1. Ga2SeS, 2D sheet: PBE+D4 (remark: doubtful: it includes the strain energy of another functional's geometry) energy of mixing from GaSe and GaS as such sheets 4.049 meV/atom
2. Ga4SeS3, 2D sheet: PBE energy of mixing from GaSe and GaS as such sheets 4.394 meV/atom